1. second transition state for Hf–O bond cleavage in Hf(OH)3-OHf(OH)3 (HfO2 cluster model) by HF in aqueous solution, 1 further explicit water, etchant at 1 mol/L, a path on which the metal first binds the new group; at this point: H transfer: ωB97M-V/SMD//B3LYP-D4 WBI of the Hf–O bond to the leaving group 0.73, partial charge on the central Hf from IAO population analysis 1.86 e, IAO-derived partial atomic charge on the O being displaced -0.86 e
2. Hf-O hydrolysis TS in water, Hf(OH)3-OHf(OH)3 cluster model of HfO2, no further explicit waters, etchant at 1 mol/L, hydrolysis; at this point: Hf-O breaks: ωB97M-V/SMD//B3LYP-D4 WBI of the Hf–O bond to the leaving group 0.05, partial charge on the central Hf from IAO population analysis 1.84 e, IAO-derived partial atomic charge on the O being displaced -0.84 e